Crystal & Symmetry & Case & observed & Functional & Result \\
\hline
rock-salt EuO & - & - & a = 5.143 Å (fcc, 298 K), density = 8.16 g/cm³ (cubic, theoretical density) & GGA-PBE & lattice parameter a 5.061 Å; ρ 8.604 g cm⁻³; mean NN distance 2.531 Å; mean interatomic distance between europium and its 6 nearest neighbouring atoms 2.531 Å \\
TiO2 & Pnma & Cl substituting for O (2-fold site), 1 in 16 & - & GGA-PBE & lattice parameter a 6.071 Å; b lattice parameter 3.823 Å; unit-cell edge length c 8.815 Å; average distance from the dopant site to its 2 nearest neighbors 2.421 Å; change in cell volume per atom 0.136 % \\
trigonal Ga4P3As & P3m1 & - & - & GGA-PBE & lattice parameter a 3.925 Å; unit-cell edge length c 12.93 Å \\
rhombohedral ScAlN2 & R-3m & Pb_Sc, +2% (0001) biaxial strain ({111} of the parent cubic lattice), 1 out of 8 replaced & - & LDA & lattice parameter a 3.062 Å; unit-cell edge length c 29.44 Å; average distance from the dopant site to its 6 nearest neighbors 2.266 Å; change in cell volume per atom 1.222 % \\
Ga2NAs & Cm & - & - & GGA-PBE & lattice parameter a 6.311 Å; b lattice parameter 3.630 Å; unit-cell edge length c 6.445 Å; ρ 5.438 g cm⁻³; mean NN distance 2.117 Å; mean interatomic distance between nitrogen and its 4 nearest neighbouring atoms 2.117 Å \\
MoPt & - & (001) film, about 10 Å thick ({10-10} on the underlying hexagonal axes) & - & LDA & lattice parameter a 2.708 Å; b lattice parameter 4.437 Å; mean NN distance 2.670 Å; z_max − z_min of the atomic positions 7.822 Å \\
triclinic Zn4Si3GeN8 & P1 & O_N (site 6 of 8), 1 in every 16 substituted & - & r²SCAN & lattice parameter a 5.097 Å; b lattice parameter 5.306 Å; unit-cell edge length c 6.347 Å; average distance from the dopant site to its 2 nearest neighbors 1.733 Å; change in cell volume per atom 1.641 % \\
rhombohedral MgAl2O4 & R3m & - & - & GGA-PBE & lattice parameter a 5.748 Å; unit-cell edge length c 14.20 Å \\